RuCoNi<sub>2</sub> (space group F-43m, no. 216) was studied in PBE (remark: doubtful), where its net spin moment equals 1.13 μB/atom.

Within r²SCAN, C15 TaCo<sub>2</sub> (space group Fd-3m, no. 227) is found to have a net spin moment of 1.03 μB/atom.

CsCl-type cobalt monosilicide (space group Pm-3m, no. 221) was studied in PBE, where its net spin moment equals 0.29 μB/atom.

D019 MoCo<sub>3</sub> was studied in AM05, where its net spin moment equals 0.21 μB/atom.

Within PBE, FeRu (space group Pm-3m, no. 221) is found to have a net spin moment of 1.43 μB/atom.

FePd<sub>2</sub> (space group P-3m1, no. 164) was studied in rVV10, where its net spin moment equals 1.21 μB/atom.

Within PBE+U, Li<sub>4</sub>Fe<sub>3</sub>NiO<sub>8</sub> (space group R-3m, no. 166) is found to have a net spin moment of 1.00 μB/atom.

MgMnF<sub>4</sub> (space group Cmmm, no. 65) (uniaxial strain ∥ [010]: +3%) was studied in BLYP+U, where its net spin moment equals 0.83 μB/atom.

Sr3LaFeO6 (space group R-3c) was studied in r²SCAN, where its net spin moment equals 0.00 μB/atom.

Pb2CuTeO6 (space group I4/m) (-1% biaxial strain in the (001) plane) was studied in PBEsol, where its net spin moment equals 0.10 μB/atom.

Within r²SCAN, SmRh2InBi (space group I4mm) is found to have a net spin moment of 1.19 μB/atom.

Within r²SCAN, AlCr₂NbSe₆ (space group R3, #146) (ε_biax = +0.75% in the (0001) plane) is found to have a net spin moment of 0.40 μB/atom.